Simulation summary

With harmonic transition-state theory on RPBE//rev-vdW-DF2, we obtain for N₂H₄* → 2 NH₂* on N/Ti-terminated TiN(100) a log10 of the forward rate constant in s⁻¹ (200 °C) of 10.0, a log10 of the forward rate constant in s⁻¹ (300 °C) of 10.6, a log10 of the forward rate constant in s⁻¹ (400 °C) of 11.0, a log10 of the backward rate constant in s⁻¹ (300 °C, per site at unit coverages) of -7.8 and a log10 of the reaction probability per collision from the gas (300 °C) of -4.7.

Calculations on the reaction CH3CHCH2* → CH3CCH2* + H* on Al-terminated γ-TiAl(110) with harmonic transition-state theory on optB88-vdW//rev-vdW-DF2 (remark: the same calculation in rev-vdW-DF2 missed its lab check on barriers) yield a log10 of the forward rate constant in s⁻¹ (200 °C) of 6.3, a log10 of the forward rate constant in s⁻¹ (300 °C) of 7.1, a log10 of the forward rate constant in s⁻¹ (400 °C) of 7.6, a log10 of the backward rate constant in s⁻¹ (300 °C, per site at unit coverages) of 4.7 and a log10 of the reaction probability per collision from the gas (300 °C) of -5.2.

With harmonic transition-state theory on rev-vdW-DF2, we obtain for the dissociation of adsorbed SiHF₂ into adsorbed SiF₂ and H on Ni/Si-terminated NiSi(010) (b < a < c setting) (remark: this method missed its lab check on barriers) a log10 of the forward rate constant in s⁻¹ (200 °C) of 11.1, a log10 of the forward rate constant in s⁻¹ (300 °C) of 11.5, a log10 of the forward rate constant in s⁻¹ (400 °C) of 11.8 and a log10 of the backward rate constant in s⁻¹ (300 °C, per site at unit coverages) of 8.0.

Calculations on the reaction Mo((CH3)3CN)2(N(CH3)2)2* → Mo((CH3)3CN)2(CH3NCH2)(N(CH3)2)* + H* on Si-terminated hexagonal MoSi2(10-11) with harmonic transition-state theory on r2SCAN+rVV10//rev-vdW-DF2 (remark: the same calculation in rev-vdW-DF2 missed its lab check on barriers; further bonds break past the saddle) yield a log10 of the forward rate constant in s⁻¹ (200 °C) of 2.2, a log10 of the forward rate constant in s⁻¹ (300 °C) of 4.2, a log10 of the forward rate constant in s⁻¹ (400 °C) of 5.5, a log10 of the backward rate constant in s⁻¹ (300 °C, per site at unit coverages) of -2.7 and a log10 of the reaction probability per collision from the gas (300 °C) of 0.0.

With harmonic transition-state theory on rev-vdW-DF2, we obtain for the bond scission of adsorbed CH₃CHCHC that gives CH₃CCHC* and H* on nickel (111) (remark: this method missed its lab check on barriers) a log10 of the forward rate constant in s⁻¹ (200 °C) of 8.8, a log10 of the forward rate constant in s⁻¹ (300 °C) of 9.6, a log10 of the forward rate constant in s⁻¹ (400 °C) of 10.2 and a log10 of the backward rate constant in s⁻¹ (300 °C, per site at unit coverages) of 8.6.

Calculations on the elementary step SiCl₃OCH(CH₃)₂* + * → SiCl₂OCH(CH₃)₂* + Cl* on C54-TiSi₂(111) with Si termination with harmonic transition-state theory on optB88-vdW//rev-vdW-DF2 (remark: the same calculation in rev-vdW-DF2 missed its lab check on barriers) yield a log10 of the forward rate constant in s⁻¹ (200 °C) of 4.6, a log10 of the forward rate constant in s⁻¹ (300 °C) of 6.0, a log10 of the forward rate constant in s⁻¹ (400 °C) of 7.0, a log10 of the backward rate constant in s⁻¹ (300 °C, per site at unit coverages) of 0.3 and a log10 of the reaction probability per collision from the gas (300 °C) of -5.4.

With harmonic transition-state theory on r2SCAN+rVV10//rev-vdW-DF2, we obtain for the CH₃N(CH₂)NH₂ + O → CH₃N(CH)NH₂ + OH reaction with all species adsorbed on Ru(0001) (remark: the same calculation in rev-vdW-DF2 missed its lab check on barriers) a log10 of the forward rate constant in s⁻¹ (200 °C, per site at unit coverages) of -2.8, a log10 of the forward rate constant in s⁻¹ (300 °C, per site at unit coverages) of 0.0, a log10 of the forward rate constant in s⁻¹ (400 °C, per site at unit coverages) of 2.0 and a log10 of the backward rate constant in s⁻¹ (300 °C, per site at unit coverages) of 4.6.

With harmonic transition-state theory on RPBE//rev-vdW-DF2, we obtain for the surface reaction H₂(ads) + O(ads) → OH(ads) + H(ads) on Mo(110) bearing 8.0 preadsorbed O per nm² (slab cell with a surface area of 1.12 nm²) (remark: the layer rearranges into a higher form than its reference, and a lower one may exist) a log10 of the forward rate constant in s⁻¹ (200 °C, per site at unit coverages) of 0.4, a log10 of the forward rate constant in s⁻¹ (300 °C, per site at unit coverages) of 2.1, a log10 of the forward rate constant in s⁻¹ (400 °C, per site at unit coverages) of 3.3 and a log10 of the backward rate constant in s⁻¹ (300 °C, per site at unit coverages) of 5.0.